DFT results

r2SCAN-L run on TaCoGe (P4/nmm, no. 129) finished: average DOS within approximately ±0.2 eV of the Fermi level = 0.407 states/eV per atom